Calculated properties

crystal	space group	case	theory	remark	result
InGaZnO4	P2/m	Sn on Ga's site next to interstitial F, Ga and Zn ordered in rows, charge +1, spin 1/2, about Cs symmetry, nucleus: Ga with 5 O at 1.90 to 2.01 Å, 2.01 Å from the atom with the most spin	DD-PBE0 on HSE06 geometries	the sign means little, as η is near 1	quadrupole coupling eQVzz/h of ⁶⁹Ga 9.54 MHz
gaseous Si(SiMe3)Cl2	-	name: dichloro(trimethylsilyl)silicon	B2GP-PLYP-D3(BJ)//ωB97X-D3(BJ)	not checked against measurements	vertical ionization energy 7.64 eV; vertical electron affinity 1.30 eV; adiabatic electron affinity 2.10 eV; anion vertical detachment energy 2.69 eV
gas-phase dissociation CH3CO → CMe + O	-	parent molecule: acetyl radical	CCSD(T)//ωB97X-D3(BJ)	not checked against measurements	bond dissociation energy at 0 K 7.75 eV
gaseous MgH(NHMe)	-	name: hydrido(methylamido)magnesium	B2GP-PLYP-D3(BJ)//ωB97X-D3(BJ)	not checked against measurements	vertical ionization energy 8.02 eV; adiabatic ionization energy 7.73 eV; adiabatic electron affinity 0.16 eV; anion vertical detachment energy 0.68 eV
amorphous WO3 with 4.1 OH per nm² (a model of tungsten's native oxide)	-	reaction [C4H10O3P]* + Ru(tmm)(CO)3 → [C4H10O3P]Ru(tmm)(CO)2* + CO (Ru(tmm)(CO)3 = tricarbonyl(trimethylenemethane)ruthenium) at a full inhibitor layer of butylphosphonic acid (bound by BuPO3H2 + OH* → PC4H10O3* + H2O; 1.4 per nm²), 1.46 nm² cell, gas at 10 Pa	transition-state theory on HSE06-D3(BJ)//r2SCAN+rVV10	not checked against measurements; from a constrained structure, not a true saddle; its electronic state is in doubt; may be too low, as electrons probably enter the slab's coarsely sampled conduction band; one patch of a glass that a learned potential made; with estimated vibrations	log10 of the rate constant of the reaction from the adsorbed state in s⁻¹ (250 °C) -11.3
the gas-phase reaction Ni(dmap)2 → NiH(dmap) + CH3N(CH3)CH2C(CH3)O	-	dmap: 1-dimethylamino-2-propoxide	RPBE//PBE0-D3(BJ)	not checked against measurements; a ground state's spin is unsure	reaction enthalpy at 298 K 162.9 kJ/mol
gaseous CoF2(NH2)	-	name: amidodifluorocobalt	r2SCAN-D4//ωB97X-D3(BJ)	not checked against measurements	vertical ionization energy 10.13 eV; vertical electron affinity 1.88 eV
zinc blende GaN with Mg on 25% of the cation sites and Ta on 12.5% of the cation sites	-	stress-free, one quasi-random Ga30Mg12Ta6N48 cell	HSE06 on r2SCAN+rVV10 geometries	this method missed its lab check	calculated band gap (counting any defect levels) 2.43 eV
polar orthorhombic (Pca2_1) HfO2, Sn on 3.12% of cation sites, uncompensated O vacancies on 3.12% of O sites	-	unstressed, one Hf31SnO62 SQS, uniform polarization inversion, SA-type oxygen displacement across the cation planes, Pbcm structure on the path	r2SCAN+rVV10	-	volume per cation site (at the transition state) 32.37 Å³; calculated band gap (at the transition state) 1.88 eV
α-gallium nitride	-	interstitial ruthenium, μ_tot(q = +1) = 1 μB, μ_tot(q = 0) = 0 μB, q = +1 in a metastable atomic configuration	r2SCAN	one charge is never the lowest (negative U); the spin is unsure	mass-weighted displacement ΔQ between the charge states (+1/0) 1.24 amu^½ Å; largest displacement of an atom between the charge states (+1/0) 0.09 Å
NiCl2 on Ni-terminated δ-Ni2Si(100), axes b < a < c	-	-	detailed balance with unit sticking on optB88-vdW//rev-vdW-DF2	the same calculation in rev-vdW-DF2 missed its lab check on binding energies	log10 of the desorption rate constant in s⁻¹ (200 °C) -22.5; log10 of the desorption rate constant in s⁻¹ (300 °C) -15.7; log10 of the desorption rate constant in s⁻¹ (400 °C) -10.9
wurtzite AlN with 12.5% Zn on the cation sublattice compensated by V_N on 4.17% of N sites	-	cell and ions relaxed to zero stress, single Al42Zn6N46 SQS cell	LDA	the same calculation in r2SCAN+rVV10 missed its lab check	optical permittivity perpendicular to c 4.77; optical permittivity along c 5.08
reaction Ru(EtCp)2* → Ru(cyclo[C(CHCH3)CHCHCHCH])(EtCp)* + H* on Ru(0001) precovered with 7.5 O per nm²	-	1.59 nm² surface supercell	harmonic transition-state theory on rev-vdW-DF2	this method missed its lab check on clean surfaces' barriers; the barrier may be too high, as the path starts above the reactants' lowest state; may be too fast, as any rise to the separated fragments isn't counted	log10 of the forward rate constant in s⁻¹ (200 °C) 4.6; log10 of the forward rate constant in s⁻¹ (300 °C) 6.1; log10 of the forward rate constant in s⁻¹ (400 °C) 7.1
monoclinic (P21/c) ZrO2 with Sn on 12.5% of the cation sites	-	stress-free, one quasi-random Zr28Sn4O64 cell	PBEsol	-	mean static permittivity (at fixed strain) 20.2; lowest principal static permittivity (at fixed strain) 16.6; middle principal static permittivity (at fixed strain) 20.9; highest principal static permittivity (at fixed strain) 23.0
non-polar orthorhombic (Pbcn) HfO2 with N on 3.12% of the anion sites and compensating vacancies on 1.56% of the O sites	-	Hf32O61N2 periodic cell, no epitaxial constraint, relaxed lattice	PBEsol	not checked against measurements	shortest edge of the pseudocubic cell 4.922 Å; middle edge of the pseudocubic cell 5.202 Å; longest edge of the pseudocubic cell 5.697 Å
cubic ruthenium aluminide (RuAl)	Pm-3m, No. 221	1/2[1-11](110) slip, biaxially compressed by 2% in the plane	LDA on r2SCAN geometries	not checked against measurements	unstable stacking fault energy (relaxed only along the normal) 1177 mJ/m²; fault energy after the whole slip (relaxed only along the normal) 631 mJ/m²
gaseous Mo(O)HCl⁻	-	doublet, anion of: chlorohydridooxomolybdenum	ωB97X-D3(BJ)	-	harmonic wavenumber (mode 1 of 6 in ascending order) 163 cm-1; harmonic wavenumber (mode 2 of 6 in ascending order) 284 cm-1; harmonic wavenumber (mode 3 of 6 in ascending order) 334 cm-1; harmonic wavenumber (mode 4 of 6 in ascending order) 600 cm-1; harmonic wavenumber (mode 5 of 6 in ascending order) 1048 cm-1; harmonic wavenumber (mode 6 of 6 in ascending order) 1706 cm-1
a-In–Ga–Zn–O with cation ratio In:Ga:Zn = 2:2:1	-	O atom (bonded to 1 In and 2 Ga at 1.88 to 2.11 Å), sample 7, generated by quenching, no defect introduced	LAK on r2SCAN geometries	such values missed their lab check; a learned potential made the glass	quadrupole coupling C_Q of ¹⁷O 4.28 MHz
HCl adsorbed on a bare RuO2(110) slab	-	coverage 0.85 per nm², reacted: split into Cl (on Ru) and H (on O), 1 Cl-H bond opened	r2SCAN+rVV10	the slab's magnetism is unchecked; the slab's magnetism is probably much exaggerated	shortest bond from adsorbate Cl to surface Ru 2.32 Å; shortest bond from adsorbate H to surface O 0.98 Å; shortest hydrogen bond (O-H···Cl, from the surface's H to the acceptor) 2.30 Å
dissociation of adsorbed SiHI3 into adsorbed SiI3 and H on the Co/Si-terminated CoSi(100) surface	-	-	rev-vdW-DF2	not checked against measurements; an adsorbate has partly split	reaction energy (each species adsorbed separately) -0.04 eV
cubic boron nitride	-	boron–nitrogen divacancy (V_B–V_N), charge +2, spin 1, about C3v symmetry, nucleus: B with 4 N at 1.52 to 1.58 Å, 1.52 Å from the atom with the most spin, mean of 6 alike	r2SCAN on HSE06 geometries	the sign means little, as η is near 1	quadrupole coupling eQVzz/h of ¹¹B -0.58 MHz
(Al, V) co-doped monoclinic ZrO2 (P21/c) with 6.25% Al and 6.25% V on the cation sites	-	cell and ions relaxed to zero stress, single Zr28Al2V2O64 SQS cell	LDA	not checked against measurements	shortest edge of the pseudocubic cell 5.049 Å; middle edge of the pseudocubic cell 5.109 Å; longest edge of the pseudocubic cell 5.258 Å
aqueous cleavage of the Si-H bond of Si(OH)-H on an edge of a ten-atom cage cut from silicon and capped with H, as on a (100) face (a cluster model of silicon) by water	-	associative reaction in pure water with 3 more waters included explicitly	PBE0-D3(BJ)/SMD//B3LYP-D4	this method missed its lab check	Gibbs energy of the reactant complex relative to the separated reactants (25 °C) 4.7 kJ/mol; Gibbs energy of the intermediate relative to the separated reactants (adduct, 25 °C) 80.5 kJ/mol; Gibbs energy of the second transition state relative to the separated reactants (Si-H breaks and 2 H transfers, 25 °C) 93.6 kJ/mol; Gibbs energy of the product complex relative to the separated reactants (25 °C) -57.6 kJ/mol
monoclinic (P21/c) HfO2 with Ce on 6.25% of the cation sites, with the dopants filling adjacent cation planes in turn, normal to the polar phase's b axis	-	stress-free, Hf30Ce2O64 cell	r2SCAN+rVV10	-	density 9.955 g/cm³; effective polar phonon frequency 338 cm-1